Simulation summary

Task: estimate the DFT (r2SCAN) result for SrCa₄O₆ (I4/mmm).
Answer: net spin moment 0.00 μ_B/atom

Task: estimate the DFT (r2SCAN) result for CoNi3Ge4 (Pm) (remark: the magnetic order is undecided).
Answer: net spin moment 0.00 μ_B/atom